Sc2Ge [Pnma]; r2SCAN; energy of formation -0.74 eV/atom
Y<sub>2</sub>CuSi [Amm2]; LDA; energy of formation -0.58 eV/atom
AgPtO<sub>2</sub> [P2/m]; r2SCAN; energy of formation -0.46 eV/atom
Sc<sub>2</sub>Co<sub>5</sub>B<sub>4</sub> [Pbam]; r2SCAN; energy of formation -0.40 eV/atom
Zr3Ir2In3 [P-62m]; r2SCAN; energy of formation -0.73 eV/atom
Ti<sub>5</sub>Hg<sub>2</sub>C<sub>3</sub> [R-3m]; r2SCAN; energy of formation -0.76 eV/atom
La<sub>3</sub>Sn<sub>4</sub> [Cmcm]; PBEsol; energy of formation -0.79 eV/atom
CaPdCu [Pnma]; r2SCAN; energy of formation -0.42 eV/atom
Pt<sub>2</sub>Ga [Pmma]; r2SCAN; energy of formation -0.57 eV/atom
LiPtSb2 [P-3m1]; r2SCAN+rVV10; energy of formation -0.56 eV/atom
Hg<sub>3</sub>Te<sub>2</sub>S [Imm2]; r2SCAN+rVV10; energy of formation -0.16 eV/atom
Y3BiS6 [P21/m]; r2SCAN+rVV10; energy of formation -1.92 eV/atom